perovskite SrTiO$_{3}$:Zn,Ta (1 Zn_Ti + 2 Ta_Ti per 4 f.u.), lowest arrangement found, stress-free, space group P1, pseudocubic axes a ≤ b ≤ c
functional: GGA-PBEsol
remark: not checked against measurements; functionals disagree on whether it's polar; the cell is polar, so this may be a frozen ferroelectric's response; omits the quantum motion that keeps real SrTiO3 non-polar; includes local shifts around the defects
point-charge polarization with formal ionic charges: 4.6 μC/cm2

perovskite CaTiO3 with 2 interstitial H and 1 Ca vacancy in 8 formula units, lowest arrangement found, stress-free, space group P1, pseudocubic axes a ≤ b ≤ c
functional: DFT-LDA
remark: not checked against measurements; the cell is polar, so this may be a frozen ferroelectric's response; includes local shifts around the defects
point-charge polarization with formal ionic charges: 14.3 μC/cm2

anatase cell of 8 TiO$_{2}$ units with 1 Ca and 2 Ta occupying Ti positions, lowest arrangement found, stress-free, space group P1, the ideal anatase cell's axes a ≤ b
functional: DFT-LDA
remark: not checked against measurements; the cell is polar, so this may be a frozen ferroelectric's response; includes local shifts around the defects
point-charge polarization with formal ionic charges: 9.7 μC/cm2

La/Al co-doped SrTiO$_{3}$ perovskite (1 La replacing Sr and 1 Al replacing Ti per 4 f.u.), lowest arrangement found, (001) film at +2% biaxial strain, space group P1, pseudocubic axes a ≤ b
functional: DFT-LDA
remark: not checked against measurements; functionals disagree on how polar it is; for one orientation of the dopants; the cell is polar, so this may be a frozen ferroelectric's response; its symmetry isn't settled; omits the quantum motion that keeps real SrTiO3 non-polar; includes local shifts around the defects
point-charge polarization with formal ionic charges: 4.8 μC/cm2

Y/Al co-doped CaTiO$_{3}$ perovskite (2 Y replacing Ca and 2 Al replacing Ti per 8 f.u.), one quasi-random cell, stress-free, space group P1, pseudocubic axes a ≤ b ≤ c
functional: GGA-PBEsol
remark: not checked against measurements; the perovskite cell's tilts and polarity may come from its cation order; the cell is polar, so this may be a frozen ferroelectric's response; includes local shifts around the defects
point-charge polarization with formal ionic charges: 9.4 μC/cm2

Ba-alloyed SrTiO$_{3}$ perovskite with 3 Ba on the Sr sublattice per 4 formula units, lowest arrangement found, (001) film at -2% biaxial strain, space group P4mm, pseudocubic axes a ≤ b
functional: r2SCAN+rVV10
remark: not checked against measurements; for one orientation of the dopants; the cell is polar, so this may be a frozen ferroelectric's response; omits the quantum motion that keeps real SrTiO3 non-polar; includes local shifts around the defects
point-charge polarization with formal ionic charges: 25.1 μC/cm2

rutile TiO$_{2}$, (110) film at +0.5% biaxial strain, space group Imma, the ideal rutile cell's axes a ≤ b
functional: r2SCAN+rVV10
remark: not checked against measurements; its symmetry isn't settled; undoped rutile TiO2 comes out much too soft
point-charge polarization with formal ionic charges: 0.0 μC/cm2

Ruddlesden-Popper phase Sr$_{4}$Ti$_{3}$O$_{10}$ with 1 La-for-Sr and 1 Al-for-Ti substitutions per 2 formula units, lowest arrangement found, stress-free, space group C2, the ideal Ruddlesden-Popper cell's axes a ≤ b
functional: DFT-LDA
remark: not checked against measurements; the soft mode is very sensitive to the pseudopotentials; includes local shifts around the defects
point-charge polarization with formal ionic charges: 0.8 μC/cm2

Ruddlesden-Popper Sr$_{3}$Ti$_{2}$O$_{7}$ with 1 Sr replaced by Ca per 2 formula units, stress-free, space group P1, the ideal Ruddlesden-Popper cell's axes a ≤ b
functional: r2SCAN+rVV10
remark: not checked against measurements; the cell is polar, so this may be a frozen ferroelectric's response; includes local shifts around the defects
point-charge polarization with formal ionic charges: 4.7 μC/cm2

perovskite BaTiO$_{3}$:Y,Ta (1 Y_Ti + 1 Ta_Ti per 8 f.u.), lowest arrangement found, stress-free, space group Cm, pseudocubic axes a ≤ b ≤ c
functional: GGA-PBEsol
remark: not checked against measurements; the cell is polar, so this may be a frozen ferroelectric's response; includes local shifts around the defects
point-charge polarization with formal ionic charges: 24.9 μC/cm2

La/Al co-doped CaTiO$_{3}$ perovskite (2 La replacing Ca and 2 Al replacing Ti per 8 f.u.), one quasi-random cell, stress-free, space group P1, pseudocubic axes a ≤ b ≤ c
functional: r2SCAN+rVV10
remark: not checked against measurements; the perovskite cell's tilts and polarity may come from its cation order; the cell is polar, so this may be a frozen ferroelectric's response; includes local shifts around the defects
point-charge polarization with formal ionic charges: 5.6 μC/cm2

CaTiO$_{3}$ perovskite, (111) film at 0% biaxial strain, space group Pnma, pseudocubic axes a ≤ b ≤ c
functional: DFT-LDA
remark: not checked against measurements; functionals disagree on whether it's polar
point-charge polarization with formal ionic charges: 0.0 μC/cm2

anatase TiO2 with 1 Dy for Ti and 1 F for O in 8 formula units, lowest arrangement found, stress-free, space group Cm, the ideal anatase cell's axes a ≤ b
functional: GGA-PBEsol
remark: not checked against measurements; the anatase cell is probably only metastable; the cell is polar, so this may be a frozen ferroelectric's response; includes local shifts around the defects
point-charge polarization with formal ionic charges: 5.2 μC/cm2

Al-substituted rutile TiO$_{2}$ (8-f.u. supercell, 2 Al_Ti, 1 oxygen vacancy), lowest arrangement found, (110) film clamped to the lattice of IrO2, space group Cm, the ideal rutile cell's axes a ≤ b
functional: r2SCAN+rVV10
remark: not checked against measurements; the cell is polar, so this may be a frozen ferroelectric's response; undoped rutile TiO2 comes out much too soft; includes local shifts around the defects
point-charge polarization with formal ionic charges: 22.9 μC/cm2

Ba-alloyed SrTiO$_{3}$ perovskite with 1 Ba on the Sr sublattice per 4 formula units, (001) film at -2% biaxial strain, space group Cmm2, pseudocubic axes a ≤ b
functional: GGA-PBEsol
remark: not checked against measurements; for one orientation of the dopants; the cell is polar, so this may be a frozen ferroelectric's response; omits the quantum motion that keeps real SrTiO3 non-polar; includes local shifts around the defects
point-charge polarization with formal ionic charges: 22.8 μC/cm2

SrTiO$_{3}$ perovskite, (001) film at 0% biaxial strain, space group Cc, pseudocubic axes a ≤ b
functional: r2SCAN+rVV10
remark: not checked against measurements; functionals disagree on how polar it is; the cell is polar, so this may be a frozen ferroelectric's response; its symmetry isn't settled; omits the quantum motion that keeps real SrTiO3 non-polar
point-charge polarization with formal ionic charges: 9.3 μC/cm2

KNbO$_{3}$ perovskite, (001) film at -3% biaxial strain, space group P4mm, pseudocubic axes a ≤ b
functional: DFT-LDA
remark: not checked against measurements; the cell is polar, so this may be a frozen ferroelectric's response
point-charge polarization with formal ionic charges: 34.6 μC/cm2

TiO$_{2}$ in the rutile structure with Ti partially replaced by Lu and Ta (1 and 1, respectively, in 8 formula units), lowest arrangement found, stress-free, space group Cm, the ideal rutile cell's axes a ≤ b
functional: DFT-LDA
remark: not checked against measurements; the cell is polar, so this may be a frozen ferroelectric's response; undoped rutile TiO2 comes out much too soft; includes local shifts around the defects
point-charge polarization with formal ionic charges: 3.1 μC/cm2

rutile TiO2 with 1 Sn for Ti in 8 formula units, (101) film clamped to the lattice of MoO2, space group P1, the ideal rutile cell's axes
functional: r2SCAN+rVV10
remark: not checked against measurements; for one orientation of the dopants; the cell is polar, so this may be a frozen ferroelectric's response; undoped rutile TiO2 comes out much too soft; includes local shifts around the defects
point-charge polarization with formal ionic charges: 6.2 μC/cm2

KTaO$_{3}$ perovskite, (001) film at +2% biaxial strain, space group Amm2, pseudocubic axes a ≤ b
functional: DFT-LDA
remark: not checked against measurements; the cell is polar, so this may be a frozen ferroelectric's response; the soft mode is very sensitive to the pseudopotentials
point-charge polarization with formal ionic charges: 18.1 μC/cm2

anatase-type TiO$_{2}$ containing 1 interstitial H and 1 Ti-site Bi for every 8 formula units, lowest arrangement found, stress-free, space group P1, the ideal anatase cell's axes a ≤ b
functional: DFT-LDA
remark: not checked against measurements; the cell is polar, so this may be a frozen ferroelectric's response; includes local shifts around the defects
point-charge polarization with formal ionic charges: 7.4 μC/cm2

Zr-substituted rutile TiO$_{2}$ (1 Zr_Ti per 8-f.u. cell), (110) film clamped to the lattice of RuO2, space group P1, the ideal rutile cell's axes a ≤ b
functional: GGA-PBEsol
remark: not checked against measurements; functionals give different space groups; for one orientation of the dopants; the cell is polar, so this may be a frozen ferroelectric's response; undoped rutile TiO2 comes out much too soft; includes local shifts around the defects
point-charge polarization with formal ionic charges: 4.9 μC/cm2

perovskite SrTiO3 with 1 Zr for Ti in 4 formula units, (111) film at -2% biaxial strain, space group P1, pseudocubic axes a ≤ b ≤ c
functional: DFT-LDA
remark: not checked against measurements; for one orientation of the dopants; the cell is polar, so this may be a frozen ferroelectric's response; omits the quantum motion that keeps real SrTiO3 non-polar; includes local shifts around the defects
point-charge polarization with formal ionic charges: 6.1 μC/cm2

Y/Al co-doped SrTiO$_{3}$ perovskite (1 Y replacing Sr and 1 Al replacing Ti per 8 f.u.), one quasi-random cell, stress-free, space group P1, pseudocubic axes a ≤ b ≤ c
functional: r2SCAN+rVV10
remark: not checked against measurements; the cell is polar, so this may be a frozen ferroelectric's response; omits the quantum motion that keeps real SrTiO3 non-polar; includes local shifts around the defects
point-charge polarization with formal ionic charges: 10.5 μC/cm2

Si-substituted rutile TiO$_{2}$ (1 Si_Ti per 8-f.u. cell), (110) film clamped to the lattice of SnO2, space group P1, the ideal rutile cell's axes a ≤ b
functional: r2SCAN+rVV10
remark: not checked against measurements; for one orientation of the dopants; the cell is polar, so this may be a frozen ferroelectric's response; undoped rutile TiO2 comes out much too soft; includes local shifts around the defects
point-charge polarization with formal ionic charges: 12.4 μC/cm2

rutile TiO2 with 1 Hf for Ti in 8 formula units, (110) film clamped to the lattice of IrO2, space group Imm2, the ideal rutile cell's axes a ≤ b
functional: GGA-PBEsol
remark: not checked against measurements; functionals give different space groups; for one orientation of the dopants; the cell is polar, so this may be a frozen ferroelectric's response; undoped rutile TiO2 comes out much too soft; includes local shifts around the defects
point-charge polarization with formal ionic charges: 32.1 μC/cm2

rutile TiO2 with 1 Hf for Ti in 8 formula units, (101) film clamped to the lattice of MoO2, space group P1, the ideal rutile cell's axes
functional: GGA-PBEsol
remark: not checked against measurements; for one orientation of the dopants; the cell is polar, so this may be a frozen ferroelectric's response; undoped rutile TiO2 comes out much too soft; includes local shifts around the defects
point-charge polarization with formal ionic charges: 6.5 μC/cm2

TiO$_{2}$ in the rutile structure with Ti partially replaced by Sr and Ta (1 and 2, respectively, in 8 formula units), lowest arrangement found, stress-free, space group Cm, the ideal rutile cell's axes a ≤ b
functional: DFT-LDA
remark: not checked against measurements; the cell is polar, so this may be a frozen ferroelectric's response; undoped rutile TiO2 comes out much too soft; includes local shifts around the defects
point-charge polarization with formal ionic charges: 10.2 μC/cm2

rutile TiO2 with 1 Al for Ti and 1 P for Ti in 16 formula units, lowest arrangement found, stress-free, space group P1, the ideal rutile cell's axes a ≤ b
functional: r2SCAN+rVV10
remark: not checked against measurements; the rutile cell can't hold a distortion that may lower it; the cell is polar, so this may be a frozen ferroelectric's response; undoped rutile TiO2 comes out much too soft; includes local shifts around the defects
point-charge polarization with formal ionic charges: 15.9 μC/cm2

SrTiO$_{3}$ perovskite, (001) film clamped to the lattice of SrMoO3, space group Ima2, pseudocubic axes a ≤ b
functional: r2SCAN+rVV10
remark: not checked against measurements; the cell is polar, so this may be a frozen ferroelectric's response; omits the quantum motion that keeps real SrTiO3 non-polar
point-charge polarization with formal ionic charges: 21.8 μC/cm2

TiO$_{2}$ in the rutile structure with Ti partially replaced by Pb and Ta (1 and 2, respectively, in 8 formula units), lowest arrangement found, stress-free, space group Cm, the ideal rutile cell's axes a ≤ b
functional: r2SCAN+rVV10
remark: not checked against measurements; the cell is polar, so this may be a frozen ferroelectric's response; undoped rutile TiO2 comes out much too soft; includes local shifts around the defects
point-charge polarization with formal ionic charges: 16.5 μC/cm2

perovskite SrTiO$_{3}$ with 2 N substituting for O and 1 O vacancy per 4 formula units, lowest arrangement found, stress-free, space group P1, pseudocubic axes a ≤ b ≤ c
functional: DFT-LDA
remark: not checked against measurements; the cell is polar, so this may be a frozen ferroelectric's response; omits the quantum motion that keeps real SrTiO3 non-polar; includes local shifts around the defects
point-charge polarization with formal ionic charges: 9.0 μC/cm2